Computed values

We ran RPBE ΔSCF on r2SCAN+rVV10 geometries on a surface Ru atom (bonded to 9 Ru, and to N and Ti of the adsorbate; 0.1 Å above the adsorbate-free surface's top heavy atom; one of 2 alike) beside the adsorbed product of the step Ti(NMe2)4 → Ti(NMe2)3* + NMe2* on adsorbate-free Ru(0001) (coverage = 0.99/nm2) (remark: its lab check passed, but had no case like this; the product may have lower forms) and found that its core-level Ru 3d5/2 binding energy (from the Fermi level, calibrated to one measured line) is 279.84 eV and its core-level Ru 3d5/2 binding-energy shift (relative to the substrate's own line) is -0.16 eV.